First-principles data

Compound  System  Method  Remark  Result
InGaZnO4 with an amorphous structure  O atom (of a hydroxyl; neighbours Zn at 1.98 Å (which has 4 O), In at 2.20 Å (6 O), In at 2.46 Å (6 O); H at 0.980 Å; 0.98 Å from the defect) at interstitial H (charge +1; as a hydroxyl; nearest metals Zn at 2.4 Å, In at 2.7 Å, In at 2.9 Å, Zn at 2.9 Å and In at 2.9 Å)  r²SCAN  such values missed their lab check; a learned potential made the glass; includes a lasting rearrangement of the glass  oxygen-17 quadrupolar coupling C_Q -5.97 MHz; quadrupolar asymmetry parameter η_Q 0.27
NH2/NH-terminated β-Si3N4(0001) with 6.0 NH2 nm⁻² and 6.0 NH nm⁻²  N atom (in C6H18HfN3; bonded to 2 C and Hf; one of 2 alike) of the adsorbed product of the step N-Hf(NEtMe)3* + NH3 → N-Hf(NH2)(NEtMe)2* + HNEtMe (earlier: Hf(NEtMe)4 binds at N-H and loses NEtMe as HNEtMe), adsorbate coverage of 0.67 per nm²  r2SCAN on r2SCAN+rVV10 geometries  the product may have lower forms  ground-state QTAIM charge of N -1.26 e; Q_Bader of N (final state, incl. core-hole charge) -1.18 e; change in adsorbate Bader electron population from the ground state to the core-hole state (overestimates electron transfer) 0.16; highest minus lowest initial-state N 1s core-level shift (CLS) among like atoms 0.25 eV
isolated slab with 6 metal-atom layers built from bulk antipolar Pbca ZrO2 in the (100) orientation  Miller indices referred to a 10.1 × 5.3 × 5.1 Å cell, 2 HF adsorbed per 27 Å² surface cell on each side  r2SCAN+rVV10  not checked against measurements  cation interlayer relaxation Δd_1,2 vs. bulk (counted from the surface inward, top and bottom averaged) 0.0 %; cation interlayer relaxation Δd_2,3 vs. bulk (counted from the surface inward, top and bottom averaged) 0.0 %; cation interlayer relaxation Δd_3,4 vs. bulk (counted from the surface inward, top and bottom averaged) 0.1 %
F-for-O substitution in amorphous In-Ga oxide with 1 In to every 1 Ga  O site originally coordinated by two Ga at 1.84 and 1.84 Å and one In at 2.18 Å  HISS  a learned potential made the glass; not checked against measurements; one site in one model  O-vacancy filling reaction energy vs. ½F2 (q_empty = 0, q_filled = +1, E_F at CBM, favorable below zero) -4.43 eV; O-vacancy filling reaction energy vs. ½F2 (q_empty = +2, q_filled = +1, E_F at CBM, favorable below zero) -4.50 eV